* GeSi2N4 [Imma, orthorhombic], neutral Si-site vacancy (V_Si) (6-fold site), 28-atom cell: GGA-PBEsol (remark: doubtful) total magnetization of the cell 0.350 Bohr magnetons, maximum spin magnetic moment on a single atom 0.057 Bohr magnetons
* MnO [R-3m, rhombohedral], neutral O-site vacancy (V_O), 28-atom cell: r²SCAN total magnetization of the cell 0.000 Bohr magnetons, maximum spin magnetic moment on a single atom 4.435 Bohr magnetons
* K2PtCl4 [P4/mmm], Se substituting for Cl, 1 in 16: vdW-DF total magnetization of the cell 1 Bohr magnetons, maximum spin magnetic moment on a single atom 0.596 Bohr magnetons
* ZnGeO3 ilmenite, neutral Zn antisite on the Ge site (Zn_Ge), 40-atom cell: AM05 (remark: doubtful: a missing or small moment may come from starting with too little spin, or none) total magnetization of the cell 0.000 Bohr magnetons, maximum spin magnetic moment on a single atom 0.000 Bohr magnetons
* TaVO5 [Pmm2], N substituting for O (site 3 of 6), 10% N: PBE0 (remark: doubtful) total magnetization of the cell 1 Bohr magnetons, maximum spin magnetic moment on a single atom 0.881 Bohr magnetons
* Si5Ge7N16 [P1, triclinic], neutral N-site vacancy (V_N) (site 15 of 16), 28-atom cell: GGA-PBE (remark: doubtful) total magnetization of the cell 0.332 Bohr magnetons, maximum spin magnetic moment on a single atom 0.085 Bohr magnetons
* In4Te2SeS [P3m1, trigonal], P atom occupying a Se lattice site (P_Se), 1 in 4: LDA (remark: doubtful) total magnetization of the cell 0.202 Bohr magnetons, maximum spin magnetic moment on a single atom 0.034 Bohr magnetons
* Hf5VC2N4 [Cm, monoclinic], Zr atom occupying a Hf lattice site (Zr_Hf) (site 3 of 5), 1 in 15: GGA-PBEsol (remark: doubtful) total magnetization of the cell 2.456 Bohr magnetons, maximum spin magnetic moment on a single atom 1.016 Bohr magnetons
* Bi2O2Se [I4/mmm, tetragonal], Sb atom occupying a Se lattice site (Sb_Se), 1 in 5: BLYP (remark: doubtful: the moment doesn't fit the electron count, so bands are partly filled on this k-mesh) total magnetization of the cell 0.870 Bohr magnetons, maximum spin magnetic moment on a single atom 0.260 Bohr magnetons
* WMoS2Se2 [P-6m2], Sb substituting for W, 1 in 4: PBE+D3(BJ) (remark: doubtful) total magnetization of the cell 0.163 Bohr magnetons, maximum spin magnetic moment on a single atom 0.025 Bohr magnetons
* NiO [R-3m, rhombohedral], neutral O interstitial (O_i), 28-atom cell: GGA-PBE (remark: doubtful) total magnetization of the cell 0.001 Bohr magnetons
* Al4SbAs3 [P-43m, cubic], Se atom occupying a Sb lattice site (Se_Sb), 1 in 4: optB86b-vdW (remark: doubtful) total magnetization of the cell 0.007 Bohr magnetons, maximum spin magnetic moment on a single atom 0.000 Bohr magnetons